First-principles data

Task: estimate the HSE06 on r2SCAN geometries result for an O atom (bonded to 1 In, 1 Ga and 1 Zn; 2.84 Å from the defect) at interstitial H (charge -1; as H on metal; nearest metals Zn at 1.7 Å, Zn at 1.9 Å, In at 2.2 Å, Ga at 2.7 Å and Ga at 3.1 Å) in amorphous InGaZnO4 quenched at 3 K/ps (remark: such values missed their lab check; a learned potential made the glass; usually not the lowest form at this charge; includes a lasting rearrangement of the glass).
Answer: ¹⁷O quadrupolar coupling constant C_Q 4.89 MHz